DFT results

Si–O bond cleavage by H₃PO₄ in the low-k organosilicate cluster model Si(CH₃)F₂-OSiH₃ in aqueous solution (3 additional explicit H₂O, etchant at 1 mol L⁻¹, alternative pathway (associative) rather than the lowest found) was studied in ωB97M-V/SMD//B3LYP-D4 (remark: this method missed its lab check), where its Gibbs energy barrier at 25 °C (largest rise from the reactants or any minimum reached first) equals 74.0 kJ/mol.
Within ωB97M-V/SMD//B3LYP-D4, the aqueous cleavage of the Si-O bond of Si(CH3)F2-OSiH3 (a cluster model of a low-k organosilicate) by acid hydrolysis with H3O⁺ (3 further explicit waters, etchant at 1 mol/L, associative path) (remark: this method missed its lab check; probably too high, as the hydronium must stay beside the bond) is found to have a Gibbs energy barrier at 25 °C (largest rise from the reactants or any minimum reached first) of 97.3 kJ/mol, a log10 of the Eyring rate per bond in s⁻¹ (25 °C, 1 mol/L of etchant) of -4.3 and a log10 of the second-order Eyring rate constant per bond in L mol⁻¹ s⁻¹ (25 °C, dilute limit) of -4.3.
the aqueous cleavage of the Si-O bond of Si(OH)3-OSi(OSiH3)3 (a cluster model of SiO2) by HF with H3O⁺ (3 further explicit waters, etchant at 1 mol/L, its parts already together, an alternative to the lowest path found, associative path) was studied in ωB97M-V/C-PCM//B3LYP-D4 (remark: this method missed its lab check), where its Gibbs energy barrier at 25 °C (largest rise from the reactants or any minimum reached first) equals 69.8 kJ/mol.
Within r2SCAN-D4/SMD//B3LYP-D4, the aqueous cleavage of the Si-Ge bond of Si(OH)3-Ge(SiH3)3 (a cluster model of SiGe) by HF (3 further explicit waters, etchant at 1 mol/L, associative path) (remark: this method missed its lab check; ωB97M-V's barriers for Ge and SiGe are far above those from measured etch rates) is found to have a Gibbs energy barrier at 25 °C (largest rise from the reactants or any minimum reached first) of 51.1 kJ/mol and a log10 of the Eyring rate per bond in s⁻¹ (25 °C, 1 mol/L of etchant) of 3.8.
the aqueous cleavage of the Si-Ge bond of Si(OH)-Ge at a corner of a ten-atom cage cut from silicon and capped with H, as on a (111) face, with Si elsewhere (a cluster model of SiGe) by water (extra explicit H2O: 3, medium: pure water, mechanism: direct with no adduct) was studied in r2SCAN-D4/SMD//B3LYP-D4 (remark: this method missed its lab check; ωB97M-V's barriers for Ge and SiGe are far above those from measured etch rates), where its Gibbs energy barrier at 25 °C (largest rise from the reactants or any minimum reached first) equals 70.2 kJ/mol and its log10 of the Eyring rate per bond in s⁻¹ (25 °C, in pure water) equals 0.5.
Within ωB97M-V/C-PCM//B3LYP-D4, the aqueous cleavage of the Hf-O bond of Hf(OSiH3)2(OH)-OSiH3 (a cluster model of a silicate of Hf) by acid hydrolysis with H3O⁺ (3 further explicit waters, etchant at 1 mol/L, hydrolysis) (remark: this method missed its lab check; the metal has fewer neighbors than in many solids, so may react far more easily than its film; the metal may hold too few waters; ωB97M-V's barriers on metals are below measured ones; forms with a further bridge, which can be much lower, were left out) is found to have a Gibbs energy barrier at 25 °C (largest rise from the reactants or any minimum reached first) of 49.1 kJ/mol and a log10 of the Eyring rate per bond in s⁻¹ (25 °C, 1 mol/L of etchant) of 4.2.
the aqueous cleavage of the Hf-O bond of Hf(OH)F2-OHf(OH)3 (a cluster model of HfO2) by OH⁻ (3 further explicit waters, etchant at 1 mol/L, hydrolysis) was studied in PBE0-D3(BJ)/SMD//B3LYP-D4 (remark: this method missed its lab check; the metal has fewer neighbors than in many solids, so may react far more easily than its film; the metal may hold too few waters; ωB97M-V's barriers on metals are below measured ones; forms with a further bridge, which can be much lower, were left out), where its Gibbs energy barrier at 25 °C (largest rise from the reactants or any minimum reached first) equals 58.6 kJ/mol and its log10 of the Eyring rate per bond in s⁻¹ (25 °C, 1 mol/L of etchant) equals 2.5.
the aqueous oxidation of the Ge-Si bond of Ge(OSiH3)3-SiH3 (a cluster model of SiGe under its native oxide) by HO2⁻ (3 further explicit waters, etchant at 1 mol/L, multistep oxidation) was studied in ωB97M-V/SMD//B3LYP-D4 (remark: this method missed its lab check; another path, with a much lower barrier, may be taken instead; ωB97M-V's barriers for Ge and SiGe are far above those from measured etch rates), where its Gibbs energy barrier at 25 °C (largest rise from the reactants or any minimum reached first, even off the path) equals 65.1 kJ/mol and its log10 of the Eyring rate per bond in s⁻¹ (25 °C, 1 mol/L of etchant) equals 1.4.